Compound; Space group; Functional; Elastic shear modulus [GPa]; E-modulus [GPa]
KNaSr₂Ir₆Si₆; P4mm, No. 99; r2SCAN+rVV10; 50; 121
CsNbO₃; P4mm, No. 99; r2SCAN+rVV10; 33; 86
KTiRu₂O₆; Cmcm, No. 63; DFT-r2SCAN; 30; 77
MnV₂O₇; Pa3̄, No. 205; r2SCAN+U; 37; 86
Mg₃SiTe; R3̄m, No. 166; r2SCAN+rVV10; 19; 48
ZnNi₁₂O₆(OH)₁₀F₄; C2/m, No. 12; r2SCAN+U; 48; 124
Mg₃BN₃; P4/mmm, No. 123; DFT-r2SCAN; 60; 154
ScTaGe₄; Amm2, No. 38; DFT-r2SCAN; 73; 181
TlInSe₂; R3̄m, No. 166; DFT-r2SCAN; 22; 56
LiCuGa2S4; I-42m; DFT-r2SCAN; 32; 84
NaYHf₈C₂N₈; P2/m, No. 10; DFT-PBEsol; 167; 402
PdMo₁₃S₂₆; R3, No. 146; r2SCAN+rVV10; 32; 81